Calculated properties

When Sc substituting for Al at the coincidence interface of Al3Sc(111) with Ru(0001) (one antisite atom per 0.87 nm², matched at 3:13 surface cells, rotated by 16.1°, Ru strained by 2.7% and 2.7%) is calculated with r²SCAN (remark: not checked against measurements; an idealized interface, with no sites tried inside the Ru; the conductor would break within itself first), the ΔE_seg (free surface) for an antisite atom moving from a bulk Al₃Sc substitutional site onto the Al₃Sc fracture surface, negative if bound is -0.67 eV.
When Si substituting for Al at the coincidence interface of Al3Sc(111) with N-terminated TiN(111) (one solute atom per 0.87 nm², matched at 1:4 surface cells, rotated by 0°, TiN strained by -3.4% and -3.4%) is calculated with r²SCAN (remark: not checked against measurements; an idealized interface, with no sites tried inside the TiN; the conductor would break within itself first), the free surface segregation energy, bulk Al₃Sc substitutional site → Al₃Sc fracture surface (negative when surface-bound) is -0.57 eV.